We ran PET-MAD-S 1.6 (machine-learned potential) on orthorhombic Mg₃WP₃ in Cmcm and found that its lowest zone-center optical phonon frequency (negative if imaginary) is -66.57 1/cm. We ran HSE06 on cubic TaMnCoGa in F4̄3m (remark: doubtful) and found that its calculated VBM–CBM gap is 1.13 eV. When tetragonal Li₄HfS₄ in I4̄2m is calculated with PBEsol+SOC, the electron effective mass is 0.69 m_e. We ran r2SCAN on tetragonal SrPdAl₃ in I4mm and found that its lowest zone-center optical phonon frequency (negative if imaginary) is 106.1 1/cm. When MgCd2SeTe2 in P3m1 is calculated with LDA, the bulk modulus B_0 is 46 GPa. When Ba2Cu2STeSe in Cm (+2% biaxial strain in the (001) plane, other dimensions held) is calculated with r2SCAN, the calculated VBM–CBM gap is 1.25 eV. When orthorhombic BaO₃ in Aea2 (at 2.5 GPa) is calculated with r2SCAN (remark: without LO-TO splitting), the ω_max(Γ) is 927 1/cm. When trigonal In₄P₂AsSb in P3m1 is calculated with r2SCAN, the calculated density is 5.197 g/cm³, the mean nearest-neighbour distance is 2.609 angstrom, the a-axis length is 4.313 angstrom, the unit-cell edge length c is 14.23 angstrom and the In-site bond length averaged over the 4 nearest neighbours is 2.653 angstrom. When hexagonal SrPt₃Ga₂ in P6/mmm is calculated with r2SCAN, the ρ(300 K) is 10.4 uOhm cm. When rhombohedral Ga₇P₂N₂Sb₃ in R3m is calculated with r2SCAN (remark: without LO-TO splitting), the ω_max(Γ) is 620 1/cm. We ran PBEsol on rhombohedral LaTeF in R3̄m and found that its calculated VBM–CBM gap is 0.90 eV. When tetragonal GeSiO₄ in I4₁md (+1% uniaxial strain along [110]) is calculated with r2SCAN, the strain-induced change in total energy is 0.677 meV/atom and the uniaxial stress σ (positive in tension) is 2.543 GPa. We ran TM on orthorhombic ScInCdSe₃ in Cmcm and found that its cell volume per atom is 24.8 Å3/atom. When tetragonal SrCaRu₂Si₂ in P4mm is calculated with PBEsol, the DOS within ~0.4 eV of E_F is 0.447 states/eV per atom and the maximum zone-centre vibrational frequency of the computational cell is 388.2 1/cm. We ran HLE17 on NaKSeS in P3m1 and found that its hole conductivity effective mass (directional harmonic mean) is 1.656 m_e. We ran HSE06 on SnAs2Te4 in R-3m and found that its calculated VBM–CBM gap is 0.44 eV. We ran r2SCAN on trigonal In₂GaN₃ in P3̄m1 (+1.5% uniaxial strain along [0001]) and found that its a-axis length is 3.187 angstrom, its unit-cell edge length c is 7.974 angstrom, its calculated density is 8.083 g/cm³, its mean nearest-neighbour distance is 2.246 angstrom, its shortest N–neighbor distance in the first coordination shell is 2.186 angstrom and its maximum first-shell bond length around nitrogen is 2.322 angstrom. When Zr2AgCu in P4mm is calculated with r2SCAN, the a-axis length is 3.383 angstrom, the unit-cell edge length c is 6.528 angstrom, the calculated density is 7.863 g/cm³, the mean nearest-neighbour distance is 2.818 angstrom and the mean interatomic distance between zirconium and its 14 nearest neighbouring atoms is 3.139 angstrom. When tetragonal MgHgS₂ in P4̄m2 is calculated with LDA, the cell volume per atom is 23.2 Å3/atom. We ran MACE-MPA-0 (machine-learned potential) on rhombohedral Ti₂NAs in R3m and found that its elastic constant C44 is 132.9 GPa, its Poisson's ratio (Hill) is 0.300, its isotropic aggregate V_P is 7.370 km/s, its aggregate shear-wave velocity V_S is 3.938 km/s and its Debye temperature derived from elastic moduli is 559.9 K. When rhombohedral Ge₄SSeTe₂ in R3m (at 1.5 GPa) is calculated with PET-MAD-S 1.6 (machine-learned potential) (remark: without LO-TO splitting), the ω_max(Γ) is 242 1/cm. We ran r2SCAN on rhombohedral Ba₂CaB₂O₆ in R3̄m and found that its hole conductivity effective mass (directional harmonic mean) is 1.603 m_e. When cubic WV₂ in Fd3̄m (on the lattice of TaV2) is calculated with HSE06, the calculated VBM–CBM gap is 0.00 eV. We ran r2SCAN on SrCuO6I in P312 (-0.75% uniaxial strain along [1-100]) (remark: doubtful: two programs disagree under PBEsol) and found that its calculated VBM–CBM gap is 1.18 eV.